According to DFT (LDA), Hg3STe3Zn in R3m has a bulk modulus of 51 GPa.

At the PET-MAD-S 1.6+D3(BJ) (machine-learned potential) level, InAl4Sb4As in Cm shows a bulk modulus of 53 GPa.

At the DFT (r2SCAN) level, antifluorite AsRh2 shows a bulk modulus of 210 GPa.

According to PET-MAD-S 1.6 (machine-learned potential), LaPt4Zn in P-6m2 has a bulk modulus of 166 GPa.

At the DFT-PBEsol level, CaCsFH2 in P4/mmm shows a bulk modulus of 32 GPa.

At the DFT-PBEsol level, Pd2Ta3Zn in P4mm shows a bulk modulus of 202 GPa.

According to DFT-PBEsol, ordered KCl0.2I0.8 in Immm has a bulk modulus of 13 GPa.

According to MACE-MPA-0 (machine-learned potential), Cr2Fe in Cmcm has a bulk modulus of 162 GPa.

At the DFT-PBEsol level, Ge2PbSi5 in Cm shows a bulk modulus of 73 GPa.

According to DFT-PBEsol, ordered Si1.5Ge0.5C3 in Cm has a bulk modulus of 205 GPa.

At the PET-OMat-S (machine-learned potential) level, hR24-B3W shows a bulk modulus of 298 GPa.

According to PET-MAD-S 1.6 (machine-learned potential), Al2In2P3Sb in R3m has a bulk modulus of 64 GPa.

At the DFT-PBEsol level, Ta2Ru3Al in P4/mmm shows a bulk modulus of 254 GPa.

At the SevenNet-0 (machine-learned potential) level, Br6Cu2Hf in R-3 shows a bulk modulus of 7 GPa.

At the HSE06+D3(BJ) level, Al2Ti4O11 in P-1 shows a bulk modulus of 45 GPa.

At the rVV10 level, Cl6Na2Zr in R-3 shows a bulk modulus of 16 GPa.

According to MACE-MPA-0 (machine-learned potential), Ba2CuGe6Ni in Amm2 has a bulk modulus of 59 GPa.

At the Stillinger-Weber (force field) level, CdHgS4Se2Zn4 in Cm shows a bulk modulus of 72 GPa.

At the hybrid DFT (HSE06) level, Ir4Pt2NiRhAl4 in I4mm shows a bulk modulus of 244 GPa.

According to hybrid DFT (HSE06), La3Al2 in Immm has a bulk modulus of 46 GPa.

According to PET-OMat-S (machine-learned potential), Ba3S6Sc2 in I4/mmm has a bulk modulus of 48 GPa.

At the hybrid DFT (HSE06) level, RbK2TlI4 in P2/m shows a bulk modulus of 11 GPa.

At the DFT-PBEsol level, AgBaCa3Zn in Imm2 shows a bulk modulus of 24 GPa.

According to rVV10, ordered TiTe2.5Se0.5 in Pm has a bulk modulus of 37 GPa.

At the MACE-MPA-0 (machine-learned potential) level, AgInZr in F-43m shows a bulk modulus of 83 GPa.

According to DFT-PBEsol, Be2CdZnS4 in P3m1 has a bulk modulus of 78 GPa.

According to PET-MAD-S 1.6 (machine-learned potential), AsIn3P2 in P-3m1 has a bulk modulus of 72 GPa.

At the rVV10 level, ordered Al2Se0.5S2.5 in Cm shows a bulk modulus of 43 GPa.

According to hybrid DFT (HSE06), COSn4 in P2/m has a bulk modulus of 46 GPa.

According to PET-OMat-S (machine-learned potential), Ca2CoNPt in P4/mmm has a bulk modulus of 89 GPa.

At the DFT-PBEsol level, K2SnHfTeSe3 in Pm shows a bulk modulus of 33 GPa.

At the DFT-PBEsol level, CuLi2Sn in F-43m shows a bulk modulus of 59 GPa.